Simulation summary

| formula | system | theory | remark | result |
|---|---|---|---|---|
| the gas-phase ion-pair formation e⁻ + FeCp(SiH3)(CO) → FeCp(SiH3)⁻ + CO⁺ + e⁻ | - | PBE0-D3(BJ)//ωB97X-D3(BJ) | not checked against measurements | thermochemical threshold E<sub>th</sub>(0 K) 13.89 eV |
| intermediate 1 for NH<sub>3</sub>-assisted Si-N hydrolysis of Si(NH<sub>2</sub>)<sub>2</sub>F-NHSiH<sub>3</sub> (Si3N4 cluster model) in water | 3 further explicit waters, etchant at 1 mol/L, associative path; at this point: adduct | B3LYP-D4/C-PCM | - | length of the Si–N bond to the leaving group 1.753 Å; internuclear separation R(Si–O) of the new bond 1.782 Å; new bond–leaving group bond angle 93 deg |
| Al(CH3CH(CH2)CH3)(CH3CH(CH3)O) adsorbed on Al-terminated Al3Ti(110) | - | rev-vdW-DF2 | - | total net Bader charge summed over the adsorbate atoms -0.51 e; work function shift on adsorption at 1 adsorbate per 1.4 nm² -0.45 eV; upper end of the adsorbate's harmonic vibrational spectrum 3022 cm-1 |
| CH<sub>2</sub>CO* → CH<sub>2</sub>C* + O* on Rh(211) | - | harmonic transition-state theory on r²SCAN+rVV10//rev-vdW-DF2 | the same calculation in rev-vdW-DF2 missed its lab check on barriers; the slab's lower magnetic state isn't used | lg(k<sub>fwd</sub>/s⁻¹) at 200 °C 6.4; lg(k<sub>fwd</sub>/s⁻¹) at 300 °C 7.6; lg(k<sub>fwd</sub>/s⁻¹) at 400 °C 8.4; log10 of the reverse rate constant in s⁻¹ at 300 °C, per site at unit coverages 4.7; common logarithm of the reaction probability per molecule striking the surface from the gas at 300 °C 0.0 |